First-principles data

At the optB86b-vdW level, a 3-layer stack of H-MoTe2 in AbA BcB AbA stacking (atomic planes listed from the bottom, A/B/C for anions and a/b/c for cations) (remark: not checked against measurements; sensitive to the choice of valence shells) shows a layer-layer binding energy per vdW interface of 24.83 meV/Å². At the LDA level, a bilayer of BiTeBr (Te-Bi-Br from the bottom) sliding from AbC AcB to AbC BaC stacking (atomic planes listed from the bottom, A/B/C for anions and a/b/c for cations) (remark: not checked against measurements; the LDA lacks long-range dispersion) shows a work of separation of the AbC BaC stacked bilayer of 10.56 meV/Å².